Computed values

[r²SCAN] orthorhombic YCu₃Al₂ (Cmmm, no. 65): phonon-limited resistivity along the most conductive direction at 300 K = 10.19 μΩ·cm, maximum-to-minimum directional resistivity ratio = 1.19, phonon-limited resistivity at 77 K from the Ziman formula (r2SCAN) = 1.61 μΩ·cm, phonon-limited (1/ρ)(dρ/dT) at T = 300 K from r2SCAN = 0.373 % per K, r2SCAN Drude scattering time τ at 300 K = 13.9 fs, r2SCAN plasma frequency = 5.58 eV
[HSE06+D3] cesium silver antimony chloride double perovskite (Fm-3m, no. 225): magnetization M = 0.00 μB per atom
[r2SCAN+rVV10, from the Fermi surface] LuRhIr2B2 (Cmmm): average plasma frequency ω_p = 4.46 eV
[HSE] hexagonal NaTiO(BO₃) (P-6c2, no. 188): theoretical minimum direct band gap = 4.59 eV
[HSE] HgSCN (C2/m): theoretical band gap E_g = 3.31 eV
[vdW-DF3-opt2] hexagonal KTa₃S₆ (P-62m, no. 189): D_calc = 5.55 g cm⁻³, energy above the lowest-energy combination of other phases = -11 meV atom⁻¹, N(E_F) = 0.46 per eV per atom
[r2SCAN+rVV10] BiBeHBO4(OH) (Cc): magnetization M = 0.00 μB per atom
[DFT-LDA] Sc2OsIn (Fm-3m): magnetization M = 0.00 μB per atom
[r²SCAN] orthorhombic YSn (Cmcm, no. 63): E_f = -0.85 eV/atom
[r²SCAN] tetragonal Li₄PdCd₃ (I4/mmm, no. 139): shear modulus = 16 GPa, E-modulus = 43 GPa
[evGW0] KBaAs (F-43m): theoretical band gap E_g = 1.99 eV
[r²SCAN] hexagonal Sm₃CuGeS₇ (P6₃, no. 173) (remark: without LO-TO splitting): highest Γ-point phonon frequency = 429 cm-1
[r²SCAN] K3Na2Hg3 (P63/mcm): second-highest principal plasma energy divided by the highest = 0.90
[HSE06+D3] LiCd2BrCl4 (R3m): theoretical band gap E_g = 4.43 eV
[r2SCAN+rVV10] orthorhombic AlTeI (Pnnm, no. 58): volume = 35.9 Å³/atom
[r2SCAN+rVV10, for the best-conducting or the mean polarisation] hexagonal CaY₂Te₃ (P6₃/mmc, no. 194) (remark: above a zero of ε1 at 1.38 eV that is too damped to count): first plasmon energy E_p (best-conducting or mean polarisation) = 15.33 eV